HSE06 on r2SCAN geometries gives an In atom (bonded to 4 O and 1 H; to 5 O without the defect; 2.32 Å from the defect) at an O vacancy holding two H (charge +2; as one H on metal and a hydroxyl; the missing O was bonded to 4 In; nearest metals In at 2.3 Å, In at 2.3 Å, In at 2.3 Å, In at 2.6 Å and Ga at 3.6 Å) in low-density amorphous InGaZnO4 (5.53 g/cm³) (remark: such values missed their lab check, which had only other elements; a learned potential made the glass) a quadrupole coupling C_Q of ¹¹⁵In of 279 MHz.